We ran optB88-vdW on rev-vdW-DF2 geometries on an ordered monolayer of the amine C4H11N (R-NH2 → RNH2*, R = butyl) on pristine Ag(111) (4.63 molecules per nm², 1 per cell) (remark: not checked against measurements; noisy by about 0.05 eV) and found that its WF of the uncoated surface is 4.78 eV. We ran r²SCAN+rVV10 on rev-vdW-DF2 geometries on an ordered monolayer of the phosphonic acid C11H25O3P (R-PO(OH)2 → RPO3H* + ½ H2, R = undecyl) on pristine Al(111) (3.63 molecules per nm², 1 per cell) (remark: not checked against measurements) and found that its WF of the uncoated surface is 4.17 eV. When an ordered monolayer of the phosphonic acid C6H2F5O3P (R-PO(OH)2 → RPO3H* + ½ H2, R = pentafluorophenyl) on bare Cu(100) (2.63 molecules per nm², 1 per cell) is calculated with optB88-vdW on rev-vdW-DF2 geometries (remark: not checked against measurements; noisy by about 0.05 eV), the WF of the uncoated surface is 4.83 eV. When an ordered monolayer of the phosphonic acid C11H25O4P (R-PO(OH)2 → RPO3H* + ½ H2, R = 11-hydroxyundecyl) on pristine Ir(111) (4.49 molecules per nm², 2 per cell) is calculated with rev-vdW-DF2 (remark: not checked against measurements), the WF of the uncoated surface is 5.78 eV. We ran optB88-vdW on rev-vdW-DF2 geometries on an ordered monolayer of the sulfonic acid C10H5F17O3S (R-SO3H → RSO3* + ½ H2, R = 1H,1H,2H,2H-perfluorodecyl) on pristine Ta(110) (3.72 molecules per nm², 2 per cell) (remark: not checked against measurements; noisy by about 0.05 eV) and found that its WF of the uncoated surface is 4.99 eV. When an ordered monolayer of the carboxylic acid C13H26O2 (R-COOH → RCOO* + ½ H2, R = dodecyl) on bare β-Mo2N(001) (3.69 molecules per nm², 2 per cell) is calculated with r²SCAN+rVV10 on rev-vdW-DF2 geometries (remark: not checked against measurements; r2SCAN+rVV10's magnetism here may be an artefact), the WF of the uncoated surface is 3.80 eV. We ran optB88-vdW on rev-vdW-DF2 geometries on an ordered monolayer of the carboxylic acid C19H38O2 (R-COOH → RCOO* + ½ H2, R = octadecyl) on unfunctionalized RuAl(110) (3.19 molecules per nm², 2 per cell) (remark: not checked against measurements; r2SCAN+rVV10's magnetism here may be an artefact; noisy by about 0.05 eV) and found that its WF of the uncoated surface is 4.92 eV. We ran optB88-vdW on rev-vdW-DF2 geometries on an ordered monolayer of the thiol C6HF5S (R-SH → RS* + ½ H2, R = pentafluorophenyl) on pristine W(110) (3.54 molecules per nm², 2 per cell) (remark: not checked against measurements; noisy by about 0.05 eV) and found that its WF of the uncoated surface is 5.06 eV. When an ordered monolayer of the thiol C6H6S (R-SH → RS* + ½ H2, R = phenyl) on pristine Ni(111) (4.81 molecules per nm², 2 per cell) is calculated with optB88-vdW on rev-vdW-DF2 geometries (remark: not checked against measurements; noisy by about 0.05 eV), the WF of the uncoated surface is 5.38 eV. We ran BEEF-vdW on rev-vdW-DF2 geometries on an ordered monolayer of the carboxylic acid C7H6O2 (R-COOH → RCOO* + ½ H2, R = phenyl) on pristine Nb(110) (3.72 molecules per nm², 2 per cell) (remark: not checked against measurements) and found that its WF of the uncoated surface is 4.67 eV. When an ordered monolayer of the phosphonic acid C10H6F17O3P (R-PO(OH)2 → RPO3* + H2, R = 1H,1H,2H,2H-perfluorodecyl) on pristine Co(0001) (2.72 molecules per nm², 1 per cell) is calculated with optB88-vdW on rev-vdW-DF2 geometries (remark: not checked against measurements; noisy by about 0.05 eV), the WF of the uncoated surface is 5.23 eV.